{"formula": "the reaction CH3OH* → CH3O* + H* on Ru(10-15)", "xc": "rev-vdW-DF2", "remark": "this method missed its lab check", "E_TS − E_IS, with the adsorbed reactant as initial state [eV]": 0.40, "TS energy vs. gas-phase reactant [eV]": -0.62}